First-principles data

## Fe<sub>6</sub>OF<sub>11</sub> in Cm
r²SCAN+U results
remark: without LO-TO splitting
highest phonon wavenumber at q = 0 (without LO–TO splitting): 714 cm⁻¹

## TlHPO3 in P21/c
r²SCAN results
remark: without LO-TO splitting
highest phonon wavenumber at q = 0 (without LO–TO splitting): 2765 cm⁻¹

## Cs2CoCl4 in Pnma
r²SCAN+U+rVV10 results
remark: without LO-TO splitting
highest phonon wavenumber at q = 0 (without LO–TO splitting): 332 cm⁻¹

## chlorapatite (Ca<sub>5</sub>P<sub>3</sub>O<sub>12</sub>Cl) in P6<sub>3</sub>/m
r²SCAN results
remark: without LO-TO splitting
highest phonon wavenumber at q = 0 (without LO–TO splitting): 1149 cm⁻¹

## Mo<sub>2</sub>La<sub>2</sub>O<sub>7</sub> in I4<sub>1</sub>/a
r²SCAN+U results
remark: without LO-TO splitting
highest phonon wavenumber at q = 0 (without LO–TO splitting): 675 cm⁻¹

## stannite SnZnAg<sub>2</sub>Te<sub>4</sub>
r²SCAN+rVV10 results
remark: without LO-TO splitting
highest phonon wavenumber at q = 0 (without LO–TO splitting): 191 cm⁻¹

## Fe<sub>2</sub>CsSe<sub>3</sub> in Cmcm
r²SCAN+rVV10 results
remark: without LO-TO splitting
highest phonon wavenumber at q = 0 (without LO–TO splitting): 313 cm⁻¹

## Ca<sub>2</sub>NI in P6<sub>3</sub>/mmc
r²SCAN results
remark: without LO-TO splitting
highest phonon wavenumber at q = 0 (without LO–TO splitting): 470 cm⁻¹

## C24H20BRb in I-42m
r²SCAN+rVV10 results
remark: without LO-TO splitting
highest phonon wavenumber at q = 0 (without LO–TO splitting): 3168 cm⁻¹

## chalcopyrite MgGeSb<sub>2</sub>
r²SCAN+rVV10 results
remark: without LO-TO splitting
highest phonon wavenumber at q = 0 (without LO–TO splitting): 263 cm⁻¹

## AuYSe<sub>2</sub> in P-42<sub>1</sub>m
r²SCAN results
remark: has imaginary modes; without LO-TO splitting
highest phonon wavenumber at q = 0 (without LO–TO splitting): 199 cm⁻¹

## CsBr<sub>2</sub>F in P4/mmm
r²SCAN+rVV10 results
remark: has imaginary modes; without LO-TO splitting
highest phonon wavenumber at q = 0 (without LO–TO splitting): 278 cm⁻¹

## Cr<sub>2</sub>CuSrO<sub>8</sub> in P-1
r²SCAN results
remark: without LO-TO splitting
highest phonon wavenumber at q = 0 (without LO–TO splitting): 952 cm⁻¹

## AlGaMnSe<sub>4</sub> in I-4
r²SCAN+rVV10 results
remark: without LO-TO splitting
highest phonon wavenumber at q = 0 (without LO–TO splitting): 365 cm⁻¹

## PdGe<sub>2</sub> in Fm-3m
r²SCAN results
remark: without LO-TO splitting
highest phonon wavenumber at q = 0 (without LO–TO splitting): 169 cm⁻¹

## WSrBa<sub>2</sub>O<sub>6</sub> in C2/m
r²SCAN results
remark: without LO-TO splitting
highest phonon wavenumber at q = 0 (without LO–TO splitting): 812 cm⁻¹

## In<sub>2</sub>YbSe<sub>4</sub> in Cccm
r²SCAN+rVV10 results
remark: without LO-TO splitting
highest phonon wavenumber at q = 0 (without LO–TO splitting): 252 cm⁻¹

## Sr3FeMoO7 in I4mm
r²SCAN+U results
remark: without LO-TO splitting
highest phonon wavenumber at q = 0 (without LO–TO splitting): 786 cm⁻¹

## TiSiO<sub>4</sub> in F-43m
r²SCAN results
remark: has imaginary modes; without LO-TO splitting
highest phonon wavenumber at q = 0 (without LO–TO splitting): 1094 cm⁻¹

## ordered CdTe<sub>0.75</sub>S<sub>0.25</sub> in Pmn2<sub>1</sub>
r²SCAN+rVV10 results
remark: without LO-TO splitting
highest phonon wavenumber at q = 0 (without LO–TO splitting): 265 cm⁻¹

## KLiN2H4S2O6 in P21
r²SCAN results
remark: without LO-TO splitting
highest phonon wavenumber at q = 0 (without LO–TO splitting): 3491 cm⁻¹

## PdMgF<sub>6</sub> in P-31c
r²SCAN results
remark: without LO-TO splitting
highest phonon wavenumber at q = 0 (without LO–TO splitting): 665 cm⁻¹

## Pt<sub>2</sub>Mn<sub>2</sub>O<sub>7</sub> in Fd-3m
r²SCAN+U results
remark: without LO-TO splitting
highest phonon wavenumber at q = 0 (without LO–TO splitting): 768 cm⁻¹

## tetragonal As<sub>2</sub>O<sub>5</sub>
r²SCAN results
remark: without LO-TO splitting
highest phonon wavenumber at q = 0 (without LO–TO splitting): 969 cm⁻¹